{"compound": "amorphous organosilica (SiCOH) with a quarter of its siloxane linkages replaced by Si-CH₂-Si (represented by Si₃₂C₁₆O₄₈H₃₂)", "system": "one CO molecule, site: one cell's bottleneck, ring: 8 Si, 2 C, 6 O, center to nearest atom of undisturbed glass: 1.32 Å, shortest contact: O–H 2.35 Å", "method": "r2SCAN+rVV10", "remark": "the glass is a bond-switching model; the top is approximate, as no saddle converged", "site-to-site jump distance across the barrier [angstrom]": 8.0, "max. net displacement of a matrix atom in the diffusion jump [angstrom]": 0.2, "ETS − E(shallower site) for that single hop at coarser settings [eV]": 0.66, "ΔE‡ for that one hop from the deeper to the shallower site (coarser settings) [eV]": 0.79}
{"compound": "hydrogenated amorphous carbon (a-C:H) with 36% H (modelled as C96H54)", "system": "one H2 molecule, at one cell's bottleneck, in a ring of 26 C atoms, centred 1.43 Å from the nearest atom of the undisturbed glass, closest contact H to H 1.68 Å", "method": "r2SCAN+rVV10", "remark": "the glass is a bond-switching model", "site-to-site jump distance across the barrier [angstrom]": 7.0, "max. net displacement of a matrix atom in the diffusion jump [angstrom]": 0.1, "ETS − E(shallower site) for that single hop at coarser settings [eV]": 0.80, "ΔE‡ for that one hop from the deeper to the shallower site (coarser settings) [eV]": 0.91}
{"compound": "hydrogenated amorphous silicon carbonitride (SiCN:H) with 39% H (modelled as Si36N22C28H54)", "system": "one He atom, at one cell's bottleneck, in a ring of 13 Si, 10 C and 3 N atoms, centred 1.98 Å from the nearest atom of the undisturbed glass, closest contact He to H 2.04 Å", "method": "r2SCAN+rVV10", "remark": "the glass is a bond-switching model", "site-to-site jump distance across the barrier [angstrom]": 5.4, "max. net displacement of a matrix atom in the diffusion jump [angstrom]": 0.0, "ETS − E(shallower site) for that single hop at coarser settings [eV]": 0.17, "ΔE‡ for that one hop from the deeper to the shallower site (coarser settings) [eV]": 0.17}
{"compound": "Si₃N₄ glass", "system": "one Ar atom, at one cell's limiting aperture, a ring window of 7 Si and 7 N atoms, centered 1.15 Å from the closest atom of the undeformed glass, nearest contact Ar–N 2.51 Å", "method": "r2SCAN+rVV10", "remark": "a learned potential made the glass; bonds of the glass change; a lower path may be missing", "site-to-site jump distance across the barrier [angstrom]": 4.4, "max. net displacement of a matrix atom in the diffusion jump [angstrom]": 0.5, "ETS − E(shallower site) for that single hop at coarser settings [eV]": 0.44, "ΔE‡ for that one hop from the deeper to the shallower site (coarser settings) [eV]": 2.23}
{"compound": "SiO₂ glass", "system": "one NH3 molecule, at one cell's limiting aperture, a ring window of 10 Si and 10 O atoms, centered 2.48 Å from the closest atom of the undeformed glass, nearest contact H–O 2.11 Å", "method": "r2SCAN+rVV10", "remark": "a learned potential made the glass; a lower path may be missing", "site-to-site jump distance across the barrier [angstrom]": 2.9, "max. net displacement of a matrix atom in the diffusion jump [angstrom]": 0.4, "ETS − E(shallower site) for that single hop at coarser settings [eV]": 0.27, "ΔE‡ for that one hop from the deeper to the shallower site (coarser settings) [eV]": 0.31}
{"compound": "organosilicate glass (SiCOH) with CH3/Si = 1/3 (Si₃₀C₁₀O₅₅H₃₀ model)", "system": "one CO molecule, in the limiting constriction of one cell, whose centre lies 0.71 Å from the nearest atom of the undistorted network, shortest contact 2.41 Å for C···H", "method": "r2SCAN+rVV10", "remark": "the glass is a bond-switching model; the gas only turns or shifts at the saddle; a lower path may be missing", "site-to-site jump distance across the barrier [angstrom]": 0.7, "max. net displacement of a matrix atom in the diffusion jump [angstrom]": 0.8, "ETS − E(shallower site) for that single hop at coarser settings [eV]": 0.08, "ΔE‡ for that one hop from the deeper to the shallower site (coarser settings) [eV]": 0.09}
{"compound": "amorphous SiO2 with one OH group to six Si (modelled as Si36O75H6)", "system": "one HCl molecule, at one cell's bottleneck, centred 2.42 Å from the nearest atom of the undisturbed glass, closest contact H to O 2.29 Å", "method": "r2SCAN+rVV10", "remark": "the glass is a bond-switching model; a lower path may be missing", "site-to-site jump distance across the barrier [angstrom]": 2.5, "max. net displacement of a matrix atom in the diffusion jump [angstrom]": 0.9, "ETS − E(shallower site) for that single hop at coarser settings [eV]": 0.10, "ΔE‡ for that one hop from the deeper to the shallower site (coarser settings) [eV]": 0.36}
{"compound": "amorphous Si₃₆F₈O₆₈ representing fluorosilicate glass (SiOF) with 7 at.% F", "system": "one NO molecule, at one cell's limiting aperture, a ring window of 8 Si and 8 O atoms, centered 2.41 Å from the closest atom of the undeformed glass, nearest contact N–O 2.66 Å", "method": "r2SCAN+rVV10", "remark": "the glass is a bond-switching model; the search can miss sites where the gas takes an electron or reacts", "site-to-site jump distance across the barrier [angstrom]": 4.0, "max. net displacement of a matrix atom in the diffusion jump [angstrom]": 0.3, "ETS − E(shallower site) for that single hop at coarser settings [eV]": 0.10, "ΔE‡ for that one hop from the deeper to the shallower site (coarser settings) [eV]": 0.42}
{"compound": "organosilicate glass (SiCOH) with CH3/Si = 1 (Si₂₂C₂₂O₃₃H₆₆ model)", "system": "one N2 molecule, in the limiting constriction of one cell, whose centre lies 1.95 Å from the nearest atom of the undistorted network, shortest contact 2.54 Å for N···H", "method": "r2SCAN+rVV10", "remark": "the glass is a bond-switching model; the top is approximate, as no saddle converged", "site-to-site jump distance across the barrier [angstrom]": 4.6, "max. net displacement of a matrix atom in the diffusion jump [angstrom]": 0.8, "ETS − E(shallower site) for that single hop at coarser settings [eV]": 0.09, "ΔE‡ for that one hop from the deeper to the shallower site (coarser settings) [eV]": 0.26}
{"compound": "Si₄O₅N₂ glass", "system": "one HCl molecule, at the migration bottleneck of one glass model, inside a ring with 6 Si, 1 N and 5 O members, centred 1.93 Å from the nearest atom before gas insertion, tightest contact 2.25 Å from guest H to host O", "method": "r2SCAN+rVV10", "remark": "a learned potential made the glass; for the intact gas, which may also react with the glass", "site-to-site jump distance across the barrier [angstrom]": 6.8, "max. net displacement of a matrix atom in the diffusion jump [angstrom]": 0.2, "ETS − E(shallower site) for that single hop at coarser settings [eV]": 2.12, "ΔE‡ for that one hop from the deeper to the shallower site (coarser settings) [eV]": 2.81}